DFT results

Substitutional Ge on the In site paired with substitutional N on the O site (Ge$_{\mathrm{In}}$–N$_{\mathrm{O}}$) in bixbyite In$_{2}$O$_{3}$ (charge +3, spin 1/2, on the In site with 6 O at a mean 2.19 Å, about C1 symmetry, nucleus: In with 5 O at 2.09 to 2.17 Å, 3.03 Å from the atom with the most spin) was studied in DD-PBE0 on HSE06 geometries, where its indium-115 quadrupole coupling constant eQV_zz/h equals 326 MHz and its atomic spin population (Voronoi partitioning) equals 0.004 electrons.